Crystal	Space group	Theory	Atomic volume [Å³/atom]
LiBa4Tl3	R-3m	r²SCAN	39.6